Simulation summary

Crystal  Case  Theory  Zn–N_ring bond distance [Å]  Minimum Zn–O(H2O) bond distance [Å]  Greatest zinc–oxygen bond length to an aqua ligand [Å]
[Zn(C3H4N2)(H2O)5]²⁺(aq)  octahedral, singlet, ligand bound by 1 ring N, protonated at ring N; ligand, in any protonation state: pyrazole  B3LYP-D4/C-PCM with no outer waters  2.067  2.135  2.177
[Zn(C3H4N2)2(H2O)4]²⁺(aq)  octahedral, singlet, ligand bound by 2 ring N, protonated at ring N ×2; ligand, in any protonation state: imidazole  B3LYP-D4/C-PCM with no outer waters  2.072  2.188  2.216